V_Ta^× (site 1 of 3) in monoclinic AsNb3P5Ta3 (Cm) (36-atom cell) was studied in LC-ωPBE (remark: doubtful: a hybrid seldom loses a moment, so this one has probably kept a false state from its start), where its total spin moment per cell equals 0.000 μ_B and its maximum local spin moment equals 0.002 μ_B.